Crystal; Space group; System; Method; Remark; Result
Ti4PN2S; P-6m2; -; HSE06; -; calculated band gap 0.00 eV
Ti4MoIr3; P4/mmm; -; HSE06; -; calculated band gap 0.00 eV
Sn2Cd3STe4; R3m; -; AM05; doubtful: it includes the strain energy of another functional's geometry; E_f -0.27 eV per atom
Hf2SnSTeSe4; P1; -; rev-vdW-DF2; doubtful: it includes the strain energy of another functional's geometry; E_f -0.97 eV per atom
Ti2ZnGa3; R-3m; lattice fixed to that of Zr2ZnGa3; PBEsol; -; "mean density of states in a window of roughly ±0.2 eV centred on E_F 0.666 states/eV per atom; ħω_p (directional average) 2.281 eV; unscreened plasma energy in the basal plane 2.330 eV; Drude plasma energy ħω_p along the c axis 2.178 eV; ρ × λ (directional average) 22.39 10⁻¹⁶ Ω m²; in-plane ρλ product 21.64 10⁻¹⁶ Ω m²"
Ga2SiS; I-42d; -; PBEsol; -; calculated minimum direct band gap 1.362 eV
K2Ag2SeTe; P-6m2; -; PET-OMAD-S (machine-learned potential); without LO-TO splitting; highest optical phonon frequency at Γ 174 1/cm
hexagonal delafossite YCuO2; -; (10-10) in-plane biaxial strain of -0.8%; r²SCAN; -; "E_strain 1.802 meV atom⁻¹; average in-plane stress (tensile positive) -2.156 GPa"
ZrAl2Si; Cmcm; -; HSE06; without LO-TO splitting; highest optical phonon frequency at Γ 386 1/cm
Sr2LaNbO6; C2/m; -; BEEF-vdW; -; E_f -3.12 eV per atom
BaBTe3; P1; -; AM05; -; CBM effective mass 0.92 m0
LaAgPt2Al2; Cccm; -; rSCAN; doubtful: it includes the strain energy of another functional's geometry; mixing enthalpy with respect to P6/mmm LaAg3Al2 and P6/mmm LaPt3Al2 23.53 meV atom⁻¹
GaAlPSb; Pmm2; (010) in-plane biaxial strain of +2%; PBEsol; -; "lowest zone-center optical phonon frequency (negative if imaginary) 74.24 1/cm; mean κ_lat (T = 300 K) 22.45 W m-1 K-1; isotopically pure lattice thermal conductivity κ_pure at room temperature, averaged over x, y and z 22.99 W m-1 K-1"
Si7C; Amm2; applied [100]–[001] shear of +3.38%; LAK; -; calculated band gap 0.00 eV
CsLi2AsBr6; R-3; -; HSE06; -; calculated band gap 3.93 eV
BaAlGa2Si; I4mm; -; HSE06; -; V/N 22.3 Å³ per atom
ZrPt3S3Se5; Pm; -; r2SCAN+D3(BJ); -; directionally averaged hole effective mass (harmonic mean) 0.713 m0
MgZnO2; P-3m1; -; PBEsol; without LO-TO splitting; highest optical phonon frequency at Γ 645 1/cm
Ge4STe3; R-3m; -; LDA; -; "VRH shear modulus G 47.56 GPa; VRH Young's modulus 113.3 GPa; single-crystal elastic constant C11 120.5 GPa; single-crystal elastic constant C12 26.09 GPa; single-crystal elastic constant C13 39.24 GPa; single-crystal elastic constant C33 100.3 GPa"
PtPd3Ge2Si2; Amm2; -; r²SCAN; -; E_f -0.41 eV per atom
V3Si2Ge4; C2; -; r²SCAN; -; "mean nearest-neighbour (NN) distance of germanium for a coordination number of 10 2.650 angstrom; mean nearest-neighbour (NN) distance of silicon for a coordination number of 10 2.641 angstrom"
MgCd2ZnS2O2; Pm; -; r²SCAN; -; CBM effective mass 0.20 m0
AlGa3Te6; P1; -; PET-OMAD-S (machine-learned potential); -; bulk modulus 27 GPa
TaNbAs4; Cm; -; r²SCAN; without LO-TO splitting; highest optical phonon frequency at Γ 285 1/cm
Mg6GaSn; P4/mmm; -; optB88-vdW; -; E_f -0.11 eV per atom
ScV2Al4; I4/mmm; -; SevenNet-0 (machine-learned potential); -; bulk modulus 121 GPa
WMo2; Fd-3m; lattice fixed to that of WCr2; MGGAC; -; calculated band gap 0.00 eV
HfZrCSe; P63mc; -; PBEsol; -; bulk modulus 169 GPa
Ag2CdSnSe4; I-42m; +4.5% biaxial strain in the (110) plane; r²SCAN; without LO-TO splitting; highest optical phonon frequency at Γ 218 1/cm
RbLiGeF6; P312; -; r²SCAN; -; "crystallographic density D_x 3.341 g/cc; mean distance to the closest neighbouring atom 1.940 angstrom; a-axis lattice constant 5.132 angstrom; c-axis length 6.080 angstrom; average of the 6 shortest interatomic distances from the Rb site 2.786 angstrom"
NiAsTe; P3m1; -; r2SCAN+rVV10; -; E_f -0.15 eV per atom
NbVMoO8; Cm; -; PBEsol+U; -; directionally averaged hole effective mass (harmonic mean) 2.211 m0